{"compound": "AlBa2Zn", "space_group": "Imm2, No. 44", "method": "r2SCAN+SOC", "average electron speed at the Fermi level [10⁵ m/s]": 3.863}